According to rev-vdW-DF2, the surface reaction cyclo[BBB](ads) → BBB(ads) on Ru(0001) (remark: this method missed its lab check) has an activation barrier from the adsorbed reactant of 0.11 eV. At the optB88-vdW//rev-vdW-DF2 level, the reaction Mo((CH3)3CN)2(N(CH3)2)2* → Mo(CH3C(CH2)(CH3)N)((CH3)3CN)(N(CH3)2)2* + H* on Mo(110) precovered with 4.6 NH per nm² (A = 1.75 nm²) (remark: the same calculation in rev-vdW-DF2 missed its lab check on clean surfaces' barriers) shows an activation barrier from the adsorbed reactant of 0.83 eV, an energy of the transition state relative to the gas-phase reactant of -2.74 eV and an energy of the transition state less that on the clean surface, both relative to the gas of 1.08 eV. According to optB88-vdW//rev-vdW-DF2, SiCl2* dissociation to SiCl* + Cl* on CO/Rh(111) with 7.9 CO species/nm² (A = 1.01 nm²) (remark: the same calculation in rev-vdW-DF2 missed its lab check on clean surfaces' barriers) has an activation barrier from the adsorbed reactant of 0.48 eV, a reverse activation barrier from the separately adsorbed products of 0.52 eV and an energy of the transition state less that on the clean surface, both relative to the gas of 0.81 eV.